Simulation summary

Calculations on AlInS<sub>3</sub> (#169) with DFT-HSE06 yield a theoretical band gap of 3.5 eV. With r²SCAN+rVV10, we obtain for the (103) surface of chalcopyrite CdGeAs2 (I-42d) a surface energy of 0.8 J/m². With r²SCAN+rVV10, we obtain for a neutral Hg vacancy in K2HgSnTe4 (I-42m) (Hg-rich) a formation energy of 2.0 eV. Calculations on a F interstitial defect (F<sub>i</sub>) in Mg<sub>5</sub>N<sub>4</sub>Zn (#59) with r²SCAN, against HSE06's band edges yield a defect's acceptor level, above the valence-band top of 0.65 eV and a defect's deepest level, from the nearer band edge of 0.65 eV. With r²SCAN+rVV10, we obtain for Bi<sub>5</sub>La<sub>4</sub>Th (#87) a formation energy of -1.2 eV per atom. With DFT (LDA), we obtain for the (001) surface of MgZr4N5 (I4/m) a surface energy of 1.7 J/m². With DFT-r2SCAN, we obtain for the (010) face of BiMg<sub>2</sub>N (#63) a surface energy of 0.3 J/m². Calculations on Ag<sub>2</sub>MgS<sub>4</sub>Si (#121) with G0W0 with spin-orbit coupling yield a theoretical band gap of 3.0 eV. Calculations on LiO<sub>8</sub>Ta<sub>3</sub> (#15) with a fit to the RPA's screening (on r²SCAN's bands) yield an inverse range of the screening of 1.39 Å⁻¹. Calculations on AuNb<sub>6</sub>Pt (#200) with DFT-r2SCAN yield a density of 11.25 g/cm³, an energy above competing phases of 12 meV/atom, a cohesive energy of 6.26 eV/atom and a states at Fermi level of 1.25 per eV per atom. With DFT-r2SCAN, we obtain for stannite Cu<sub>2</sub>MgSe<sub>4</sub>Sn a theoretical band gap of 0.2 eV. Calculations on BeFe<sub>2</sub>Si (#225) (no spin) with DFT-r2SCAN yield a volume of 9 Å³ per atom.